Simulation summary

When an O atom (bonded to 1 In and 2 Ga at 1.84 to 2.32 Å) in low-density amorphous InGaZnO₄ (5.53 g/cm³) (defect-free, quenched sample 2) is calculated with r²SCAN (remark: such values missed their lab check; a learned potential made the glass), the electric quadrupole coupling constant C_Q of the O-17 nucleus is 5.81 MHz and the EFG asymmetry parameter η is 0.56.